First-principles data

r2SCAN+rVV10//rev-vdW-DF2 gives the CH3C(O)O + O → CH2C(O)O + OH reaction with all species adsorbed on Ru(10-15) (remark: the same calculation in rev-vdW-DF2 missed its lab check; the barrier may be too low, as DFT didn't follow the whole path) an activation energy relative to the separately adsorbed reactants of 1.87 eV. RPBE//rev-vdW-DF2 predicts that the NH3 + O → NH2 + OH reaction with all species adsorbed on Mo(110) (remark: the barrier may be too low, as DFT didn't follow the whole path; a lower minimum lies just before the saddle) has an activation energy relative to the separately adsorbed reactants of 1.04 eV. rev-vdW-DF2 gives the HCOOH + F → HCOO + HF reaction with all species adsorbed on Ir(211) (remark: this method missed its lab check; a lower minimum lies just before the saddle; the saddle is mainly another motion than the bond's breaking) an activation energy relative to the separately adsorbed reactants of 0.03 eV. optB88-vdW//rev-vdW-DF2 predicts that the reaction Rh(C2H4)2(Cp)* + H* → Rh(C2H4)2* + CpH* on Al/Rh-terminated RhAl(110) (remark: the same calculation in rev-vdW-DF2 missed its lab check; the path may rise further; only an estimate, as no saddle converged) has an activation energy relative to the separately adsorbed reactants of 1.10 eV. r2SCAN+rVV10//rev-vdW-DF2 predicts that the Rh(CH3)(PF3)2 + H → Rh(PF3)2 + CH4 reaction with all species adsorbed on Rh(211) (remark: the same calculation in rev-vdW-DF2 missed its lab check; the barrier may be far too high, as the path may not begin at the reactant's lowest pose; the slab's lower magnetic state isn't used) has an activation energy relative to the separately adsorbed reactants of 1.02 eV. optB88-vdW//rev-vdW-DF2 gives HfCl2* + H* → HfCl* + HCl* on the Si-terminated HfSi(210) surface (b < c < a) (remark: the same calculation in rev-vdW-DF2 missed its lab check; freeing the products takes more than this barrier; the saddle is mainly another motion than the bond's breaking; a reactant or product has no intact minimum) an activation energy relative to the separately adsorbed reactants of 2.76 eV. RPBE//rev-vdW-DF2 predicts that the reaction Sc(CH3CH(CH2)CH3)Cp2* + H* → ScCp2* + CH3CH(CH3)CH3* on Al/Sc-terminated Al3Sc(111) (remark: a pose with a barely broken bond is lower) has an activation energy relative to the separately adsorbed reactants of 0.85 eV. r2SCAN+rVV10//rev-vdW-DF2 gives the surface reaction between Al(CH3)3* and WCl5* giving Al(CH3)3Cl* and WCl4* on tungsten (110) (remark: the same calculation in rev-vdW-DF2 missed its lab check; only an estimate, as no saddle converged) an activation energy relative to the separately adsorbed reactants of 0.27 eV. optB88-vdW//rev-vdW-DF2 predicts that the reaction H2O* + I* → HI* + OH* on Al-terminated γ-TiAl(110) (remark: the same calculation in rev-vdW-DF2 missed its lab check; a lower minimum lies just before the saddle) has an activation energy relative to the separately adsorbed reactants of 0.55 eV.